First-principles data

crystal & space group & case & theory & remark & result \\
\hline
monoclinic ZrO2 & P21/c & N on O's site next to Nb on Zr's site, charge -1, spin 1/2, on the O site with 4 Zr at a mean 2.21 Å, about C1 symmetry, nucleus: O with 1 Nb at 2.03 Å and 2 Zr at 2.08 to 2.14 Å, 2.03 Å from the atom with the most spin & HSE06 & - & isotropic hyperfine interaction with the oxygen-17 nucleus 3.75 MHz; ¹⁷O anisotropic HFCC A_aniso (A∥ = A_iso + 2A_aniso) -3.28 MHz; e²qQ/h for ¹⁷O -1.51 MHz; asymmetry parameter of the electric-field-gradient (EFG) tensor 0.42; atomic spin population (Voronoi partitioning) 0.029 electrons; p-projected spin magnetization within the atom's PAW sphere 0.002 electrons \\
ferroelectric orthorhombic hafnium oxide & - & N-Al pair (NO–AlHf), charge +3, spin 1/2, on the O site with 3 Hf at a mean 2.10 Å, about C1 symmetry, nucleus: O with 1 N at 1.35 Å and 2 Hf at 2.21 to 2.29 Å, 1.35 Å from the atom with the most spin & DD-PBE0 on HSE06 geometries & the electron may be partly the host's own & isotropic hyperfine interaction with the oxygen-17 nucleus -11.6 MHz; ¹⁷O anisotropic HFCC A_aniso (A∥ = A_iso + 2A_aniso) -22.1 MHz; e²qQ/h for ¹⁷O -13.1 MHz; atomic spin population (Voronoi partitioning) 0.119 electrons \\